Calculated properties

| compound | case | method | remark | ΔE_elec(singlet − triplet) [eV] |
|---|---|---|---|---|
| gaseous TiF2(NMe2)⁻ | triplet, anion of: (dimethylamido)difluorotitanium | ωB97M-V//ωB97X-D3(BJ) | a ground state's spin is unsure | -0.01 |
| gaseous SI⁺ | triplet, cation of: sulfur monoiodide | B2GP-PLYP-D3(BJ)//ωB97X-D3(BJ) | the singlet is spin-contaminated, so the true gap is probably about twice this | 0.28 |
| gaseous TiCl2(OH)⁻ | triplet, anion of: dichloro(hydroxo)titanium | ωB97M-V//ωB97X-D3(BJ) | the singlet is spin-contaminated, so the true gap may differ much; a structure keeps a stray imaginary mode | 0.21 |
| gaseous OsI3⁺ | triplet, cation of: osmium triiodide | ωB97M-V//ωB97X-D3(BJ) | the singlet is spin-contaminated, so the true gap is probably about twice this | 0.36 |
| gaseous S(OH)⁺ | triplet, cation of: hydroxosulfur | B2GP-PLYP-D3(BJ)//ωB97X-D3(BJ) | the singlet is spin-contaminated, so the true gap is probably about twice this | 0.32 |
| gaseous TiH⁺ | triplet, cation of: titanium monohydride | PBE0-D3(BJ)//ωB97X-D3(BJ) | the singlet is spin-contaminated, so the true gap is probably about twice this | 0.52 |
| gaseous MoOF⁻ | triplet, anion of: fluorooxomolybdenum | ωB97M-V//ωB97X-D3(BJ) | the singlet is spin-contaminated, so the true gap is probably about twice this | 0.39 |
| gaseous CBr⁻ | triplet, anion of: bromomethylidyne radical | r²SCAN-D4//ωB97X-D3(BJ) | the singlet is spin-contaminated, so the true gap is probably about twice this | 0.34 |